Calculated properties

| crystal | symmetry | system | functional | result |
|---|---|---|---|---|
| monoclinic GaRu47Co16 | Cm, monoclinic | - | r²SCAN | volume per atom 12.8 Å3/atom |
| monoclinic Nb2O5 | C2/m, monoclinic | (20-1) surface | RPBE | energy of hydrogen adsorption with the revised Perdew–Burke–Ernzerhof (RPBE) functional 0.66 eV |